First-principles data

Cs3SnCl7 in P4/mbm, No. 127
functional: r2SCAN+rVV10
avg. Bader charge (Cs): 0.88 e
avg. Bader charge (Sn): 2.15 e
avg. Bader charge (Cl): -0.69 e